Q: What does DFT (r2SCAN) give for MgTiCu$_{4}$Zn$_{2}$ [P4/mmm]?
A: The interband ε2 (0.5 eV) is 90, the interband ε2 (0.75 eV) is 38, the interband ε2 (1 eV) is 35, the interband ε2 (1.25 eV) is 24, the interband ε2 (1.5 eV) is 20 and the interband ε2 (2 eV) is 15.